compound	system	functional	remark	deuterium kinetic isotope effect (kH/kD) for the backward reaction at 125 °C	deuterium kinetic isotope effect (kH/kD) for the backward reaction at 400 °C
oxygen vacancy near the GeO2/Ge(001) interface	0.6 Å into the amorphous GeO2 from interface 1, total charge 0, reaction: Ge-Ge + H2O → Ge-OH + H-Ge	r2SCAN + harmonic transition-state theory	one path at one site in one model; an end point may not be fully relaxed; may include a change elsewhere in the stack; only H's modes are counted, with one too many at the saddle; no tunnelling; not checked against measurements	0.5	0.7
an O vacancy near the interface of amorphous Al2O3 on amorphous InGa3Zn2O8	5.1 Å into the amorphous Al2O3 from interface 2, total charge 0, reaction: the O vacancy + H2 → 2 H on its cations	r2SCAN + harmonic transition-state theory	one path at one site in one model; only H's modes are counted; no tunnelling; not checked against measurements	2.2	1.8
dangling orbital on arsenic coordinated by two Ga and one Al in the vicinity of the interface that Al2O3 forms with the As-terminated (001) surface of GaAs	1.0 Å into the GaAs from interface 2, the lower As-terminated (001) face of GaAs against Al2O3, total charge +1, reaction: As-H + H on an anion → bare As + H2	r2SCAN + harmonic transition-state theory	one path at one site in one model; the bonds that change differ from those named; an end point may not be fully relaxed; more than one step, with one saddle converged; a lower spin state wasn't relaxed; only H's modes are counted, with one too many at the saddle; no tunnelling; not checked against measurements	1.1	1.0
O vacancy near the amorphous Al2O3/amorphous In3GaZn2O8 interface	6.7 Å into the amorphous In3GaZn2O8 from interface 2, total charge +1, reaction: H in the O vacancy → the vacancy + H on a nearby anion	r2SCAN + harmonic transition-state theory	one path at one site in one model; the products have a lower arrangement; only H's modes are counted; no tunnelling; not checked against measurements	5.9	2.8
As dangling bond with three Ga back bonds close to the interface of HfO2 on (110) GaAs	1.3 Å into the GaAs from interface 1, the upper (110) face of GaAs against HfO2, total charge 0, reaction: As• + H2 → As-H + H	r2SCAN + harmonic transition-state theory	one path at one site in one model; the released atom ends up bonded, not free; an end point may not be fully relaxed; only H's modes are counted; no tunnelling; not checked against measurements	1.5	1.4
an O vacancy near the interface of amorphous SiO2 on amorphous InGaZnO4 (model 2)	2.1 Å into the amorphous InGaZnO4 from interface 2, total charge +1, reaction: H in the O vacancy → the vacancy + H on a nearby anion	r2SCAN + harmonic transition-state theory	one path at one site in one model; an end point may not be fully relaxed; may include a change elsewhere in the stack; the end differs between HSE06 and r2SCAN; only H's modes are counted; no tunnelling; not checked against measurements	5.5	2.8
threefold-coordinated Si atom bonded to one Ge, one O and one Si near the interface of SiO2 with Si0.5Ge0.5(001) pseudomorphically strained to Si	0.7 Å into the Si0.5Ge0.5 from interface 2, total charge 0, reaction: Si• + H2O → Si-OH + H	r2SCAN + harmonic transition-state theory	one path at one site in one model; the released atom ends up bonded, not free; only H's modes are counted, with one too many at the saddle; no tunnelling; not checked against measurements	0.4	0.6
SiO2 on Si(001) (model 2)	Si dangling bond (backed by three Si, a centre of the Pb family) near the interface, 1.2 Å into the Si from interface 2, total charge 0, reaction: Si-H + H′2 → Si-H′ + HH′	r2SCAN + harmonic transition-state theory	one path at one site in one model; only H's modes are counted; no tunnelling; the same calculation in HSE06 missed its lab check	3.0	2.4
a Ga dangling bond (backed by three N) near the interface of SiO2 on the polar faces of Al0.25Ga0.75N	0.6 Å into the Al0.25Ga0.75N from interface 1, the metal face, (0001), of Al0.25Ga0.75N against SiO2, total charge +1, reaction: Ga-H + H on an anion → bare Ga + H2	r2SCAN + harmonic transition-state theory	one path at one site in one model; only H's modes are counted, with one too many at the saddle; no tunnelling; not checked against measurements	1.3	1.3
O vacancy near the interface of HfO2/SiO2 on the Si(001) substrate	1.1 Å into the amorphous HfO2 from interface 2, the first interface of SiO2 with HfO2, total charge +1, reaction: H in the O vacancy → the vacancy + H on a nearby anion	r2SCAN + harmonic transition-state theory	one path at one site in one model; the products have a lower arrangement; only H's modes are counted, with one too many at the saddle; no tunnelling; not checked against measurements	1.8	1.4
near-interface Si dangling-bond defect backed by one N and two C at nitrided SiO2 on 4H-SiC(11-20)	0.6 Å into the 4H-SiC from interface 1, total charge 0, reaction: Si-F + H2O → Si-OH + HF	r2SCAN + harmonic transition-state theory	one path at one site in one model; an end point may not be fully relaxed; only H's modes are counted, with one too many at the saddle; no tunnelling; not checked against measurements	1.9	1.4
N vacancy close to the Si3N4/GaN interface for the two polar orientations of GaN	1.2 Å into the amorphous Si3N4 from interface 1, the Ga face, (0001), of GaN against Si3N4, total charge +2, reaction: H in the N vacancy → the vacancy + H on a nearby anion	r2SCAN + harmonic transition-state theory	one path at one site in one model; a higher saddle may be missing; more than one step, with one saddle converged; the products have a lower arrangement; only H's modes are counted, with one too many at the saddle; no tunnelling; not checked against measurements	1.2	1.1